Calculated properties

Formula & Theory & Remark & Energy per atom referenced to the P1 structure [meV atom⁻¹] \\
\hline
β-quartz O2Si & PBE+D3(BJ) & doubtful: it includes the strain energy of another functional's geometry & -42.89 \\